a-InGaZnO4 at a low density of 5.24 g/cm³, O atom (bonded to 2 Ga and 1 Zn; 2.95 Å from the defect) at an O vacancy holding one H (charge +1; as H on metal; the missing O was bonded to 2 Ga and 1 Zn; nearest metals Ga at 1.8 Å, Zn at 2.0 Å, Ga at 2.7 Å, Zn at 3.1 Å and Zn at 3.6 Å) by HSE06 on r²SCAN geometries (remark: such values missed their lab check; a learned potential made the glass) → quadrupole coupling C_Q of ¹⁷O -5.48 MHz